Calculated properties

Calculations on a surface Co atom (bonded to 9 Co, and to Al of the adsorbate; level with the adsorbate-free surface's top heavy atom; one of 3 alike) beside reacted AlMe3 (split into CH3Al (on Co) and 2 × CH3 (on Co)) on pristine cobalt (0001) substrate (adsorbate coverage of 1.19 per nm²) with RPBE ΔSCF on r2SCAN+rVV10 geometries (remark: its lab check passed, but had no case like this; its calibration, in a metal, may not carry over; other products may be lower; about the mean of a spin-split line) yield a Co 2p3/2 core-level binding energy relative to E_F (calibrated against one experimental peak) of 778.16 eV.

Calculations on a surface Co atom (bonded to 7 Si, and to Si of the adsorbate; 0.5 Å below the adsorbate-free surface's top heavy atom) beside reacted SiH2(NEt2)2 (split into C8H21N2Si (on Co and Si) and H (on Co)) on clean Si-Co-Si trilayer-terminated CoSi2(111) (adsorbate coverage of 0.91 per nm²) with PBEsol ΔSCF on r2SCAN+rVV10 geometries (remark: its lab check passed, but had no case like this; its calibration, in a metal, may not carry over; other products may be lower) yield a Co 2p3/2 core-level binding energy relative to E_F (calibrated against one experimental peak) of 778.88 eV.